| crystal | symmetry | case | functional | remark | ionization energy [eV] |
|---|---|---|---|---|---|
| GaAlS3 (001) | Pnma | - | r2SCAN+rVV10 | - | 6.5 |
| Li2Ba2AgAsTe2 (0001) | P63/mmc | - | r2SCAN | - | 3.8 |
| LiCrF6 (001) | P-1 | - | r2SCAN+U+rVV10 | - | 9.0 |
| Ba2BiInS5 | Pnma | (011) surface | r2SCAN+rVV10 | - | 5.0 |
| Zn4PS2Br | Pc | (010) surface | r2SCAN | - | 5.9 |
| La2Bi4O8Te (001) | P4/mmm | - | r2SCAN+rVV10 | - | 5.1 |
| NaGa3O5 (100) | C2/m | - | r2SCAN | - | 5.5 |
| ScRhTe | P63mc | (21-30) surface | r2SCAN | - | 4.2 |
| YTa3N6 (10-3) | P21/m | - | r2SCAN | - | 5.3 |
| brown phase BaNd2CuO5 (101) | - | - | r2SCAN | 4f levels left out | 3.6 |
| SrHfF6 (100) | Fm-3m | - | r2SCAN | - | 9.5 |
| CdBeTe2 (010) | Pca21 | - | r2SCAN+rVV10 | - | 5.6 |